Simulation summary

CuSnAsTe (R3m) was studied in PET-OMAD-S (machine-learned potential), where its shear modulus (Hill average) equals 19.06 GPa, its Young's modulus (Hill average) equals 51.30 GPa, its elastic constant C11 equals 84.51 GPa, its elastic constant C12 equals 46.99 GPa, its elastic constant C13 equals 35.12 GPa and its elastic constant C33 equals 96.41 GPa.